{"formula": "AlSb(100)/InAs(100) heterointerface, fit 3", "xc": "r²SCAN+rVV10 with HSE06 band edges", "remark": "this method missed its lab check", "conduction offset (film less substrate) [eV]": 1.43, "lab value": "the interface of AlSb with InAs: conduction band offset 1.3 eV (AlSb's edge is the higher)"}
{"formula": "Fd-3m Si(110) on F-43m ZnS(110)", "xc": "DFT-HSE06", "remark": "this method missed its lab check", "conduction offset (film less substrate) [eV]": -0.56}
{"formula": "F-43m BeTe(110) on I-42d CuInSe2(110)", "xc": "r²SCAN+rVV10 with dielectric-dependent hybrid r²SCAN band edges", "remark": "this method missed its lab check", "conduction offset (film less substrate) [eV]": 1.81}
{"formula": "F-43m BAs(110) on F-43m BeS(110)", "xc": "r²SCAN+rVV10 with HSE06 band edges", "remark": "this method missed its lab check", "conduction offset (film less substrate) [eV]": 0.24}